First-principles data

compound  symmetry  method  result
Nb5Ga3  I4/mcm  DFT (PBEsol)  ρ_calc 8.50 g/cm^3; N(EF) 0.59 per eV per atom
Ga2SiS  I-42d, no. 122  r²SCAN+rVV10  ρ_calc 3.89 g/cm^3; energy relative to the most stable decomposition products 56 meV per atom; energy of cohesion 3.82 eV per atom
BaNdInO4  P21/c, no. 14  r²SCAN+rVV10  ρ_calc 6.92 g/cm^3; energy relative to the most stable decomposition products -11 meV per atom
NbMnSi  P-62m, no. 189  DFT (r2SCAN)  ρ_calc 6.78 g/cm^3; energy relative to the most stable decomposition products 11 meV per atom; energy of cohesion 5.38 eV per atom; N(EF) 0.56 per eV per atom